First-principles data

Task: estimate the DFT (r2SCAN) result for GdAuSn (space group No. 62).
Answer: largest atom-resolved magnetic moment 7.22 μB, spontaneous magnetization 1.22 T, absolute DOS spin polarization at EF 34 % and energy change from FM to the most stable non-FM ordering 15 meV per magnetic atom

In the lab, LiRhTiO4 (spinel, Fd-3m) shows a density of 4.94 g/cm³ (X-ray).
Q: What does DFT (r2SCAN) give for LiRhTiO₄ (space group No. 74)?
A: The ρ is 4.98 g/cc, the ΔE vs. competing phases is -3 meV/atom and the cohesive energy of the solid is 5.56 eV atom⁻¹.

When Mn3B4 (Immm) is measured, the density is 5.99 g/cm³ (X-ray density).
Task: estimate the DFT (PBE) result for Mn₃B₄ (space group No. 71).
Answer: ρ 6.21 g/cc, ΔE vs. competing phases 36 meV/atom, cohesive energy of the solid 5.65 eV atom⁻¹ and Fermi-level density of states 0.37 per eV per atom

Task: estimate the DFT (PBE) result for LiB₆S₃ (space group No. 12).
Answer: mean atomic volume 12 Å³ per atom